Computed values

Task: estimate the RPBE ΔSCF on r2SCAN+rVV10 geometries result for a surface Mo atom (bonded to 10 Mo, and to C and Ru of the adsorbate; 0.1 Å above the adsorbate-free surface's top heavy atom; one of 2 alike) beside the adsorbed product of the step Ru(dmbd)(CO)3 → Ru(dmbd)(CO)2* + CO* (dmbd = 2,3-dimethylbutadiene) on pristine molybdenum (110) substrate (adsorbed at an areal density of 0.89/nm²) (remark: its lab check passed, but had no case like this; the product may have lower forms).
Answer: Mo 3d5/2 core-level binding energy relative to EF (calibrated against one experimental peak) 227.87 eV and Mo 3d5/2 chemical shift referenced to the substrate's own Mo 3d5/2 line -0.03 eV